Cs2AuCuTeSe (space group Cm), (1,1) superlattice by HSE06 -> energy of formation -0.83 eV per atom
In2AlPBi2 (space group I-4m2) by PET-OMAD-S (machine-learned potential) -> elastic constant C44 26.24 GPa, Poisson's ratio (Hill average) 0.308, longitudinal speed of sound in a polycrystal 3.364 km/s, transverse speed of sound in a polycrystal 1.773 km/s, elastic Debye temperature 187.2 K
BaLa2Co (space group R3m) by PBEsol+DMFT -> largest lasting moment of a d shell in the paramagnet 0.000 μB, largest instantaneous moment of a d shell 1.384 μB, mass enhancement of the quasiparticles 1.028
Ti2ZnN (space group R-3m) by MS0 -> density of states within about 0.4 eV of the Fermi level 0.530 states/eV per atom
GaVO4 (space group P2/c) by HSE06 -> energy of formation -2.16 eV per atom
FeCo4 (space group I4/m) by TASK -> density of states within about 0.4 eV of the Fermi level 0.753 states/eV per atom, spin polarisation near the Fermi level -70.54 %, largest spin moment on one atom 2.863 μB
Ag8InSbBi2 (space group P-4m2), (2,2) superlattice by EV93 -> density of states within about 0.4 eV of the Fermi level 0.324 states/eV per atom
V2Ni3Pd3 (space group Pmmn), 2 + 2 superlattice by BEEF-vdW (remark: doubtful: it includes the strain energy of another functional's geometry) -> energy of formation -0.17 eV per atom